Simulation summary

GeSi2 [No. 141], biaxially strained by +2.4% in the (001) plane, cell otherwise fixed
functional: DFT-r2SCAN
mean distance to the closest neighbouring atom: 2.411 angstrom
min. Si–1NN distance: 2.399 angstrom
maximum distance from Si to its first-shell neighbors: 2.436 angstrom

NbPtAl2 [P4/mmm], +1.5% uniaxial strain along [001], other dimensions held
functional: DFT-r2SCAN
mean distance to the closest neighbouring atom: 2.715 angstrom
min. Nb–1NN distance: 2.894 angstrom
maximum distance from Nb to its first-shell neighbors: 2.920 angstrom

VNbP2 [No. 26], lattice fixed to that of VWP2
functional: DFT-r2SCAN
mean distance to the closest neighbouring atom: 2.371 angstrom
average nearest-neighbor distance at the 10-coordinate Nb site: 2.663 angstrom

ordered In0.8Ga0.2P0.4Sb0.6 [No. 160], biaxially strained by +2.4% in the (0001) plane, cell otherwise fixed
functional: DFT-r2SCAN
mean distance to the closest neighbouring atom: 2.671 angstrom
min. P–1NN distance: 2.575 angstrom
maximum distance from P to its first-shell neighbors: 2.700 angstrom

As2S2Se [R-3m], on the lattice of Sb2S2Se
functional: HSE06+D3
mean distance to the closest neighbouring atom: 2.617 angstrom
average nearest-neighbor distance at the 6-coordinate As site: 2.701 angstrom

Ni2C [No. 189]
functional: DFT-r2SCAN
remark: doubtful
mean distance to the closest neighbouring atom: 1.946 angstrom

YCuAl [No. 12], lattice fixed to that of YCuZn
functional: DFT-r2SCAN
mean distance to the closest neighbouring atom: 2.638 angstrom
average nearest-neighbor distance at the 4-coordinate Al site: 2.567 angstrom

Zn3In [I4/mmm], on the lattice of Pd3In
functional: DFT-r2SCAN
mean distance to the closest neighbouring atom: 2.780 angstrom
average nearest-neighbor distance at the 12-coordinate Zn site: 2.829 angstrom

Sr2RuH6 [No. 225], biaxially strained by +3% in the (001) plane, cell otherwise fixed
functional: DFT-r2SCAN
mean distance to the closest neighbouring atom: 1.946 angstrom
min. Ru–1NN distance: 1.720 angstrom
maximum distance from Ru to its first-shell neighbors: 1.722 angstrom

KAgC2 [No. 123], biaxially strained by -2.25% in the (110) plane, cell otherwise fixed
functional: DFT-HSE06
mean distance to the closest neighbouring atom: 1.871 angstrom
min. K–1NN distance: 3.045 angstrom
maximum distance from K to its first-shell neighbors: 3.112 angstrom

MoP [No. 187], under +1.5% shear between [0001] and [11-20]
functional: DFT-r2SCAN
mean distance to the closest neighbouring atom: 2.438 angstrom
min. Mo–1NN distance: 2.438 angstrom
maximum distance from Mo to its first-shell neighbors: 2.469 angstrom

In2Al5P3As4 [R3m], -4.5% uniaxial strain along [0001], other dimensions held
functional: DFT-r2SCAN
mean distance to the closest neighbouring atom: 2.395 angstrom
min. Al–1NN distance: 2.304 angstrom
maximum distance from Al to its first-shell neighbors: 2.443 angstrom